Computed values

compound	symmetry	method	calculated band gap [eV]
AuInO2	P63/mmc	r²SCAN	0.29